Computed values

## VNbS4 (Cmmm)
PBE results
density of electronic states g(E) within roughly 0.2 eV on either side of the Fermi level: 0.649 states/eV per atom

## H2Cd2O2BrCl(11-20) (P3m1), 9.2 Å thin film
PBEsol results
E_vac − E_CBM: 4.2 eV

## Li2TaNbO6 (R3)
MACE-MPA-0 (machine-learned potential) results
energy relative to the composition-weighted average of LiNbO3 and LiTaO3 in their R-3 forms: -1.487 meV/atom

## In4P3As (R3m), neutral As-on-In antisite (site 2 of 4), under +1% of biaxial strain in the (0001) plane ({111} on the underlying cubic axes), 32-atom cell
PBEsol results
average outward displacement of the defect's nearest neighbors: -0.033 Å
largest displacement of a host atom: 0.125 Å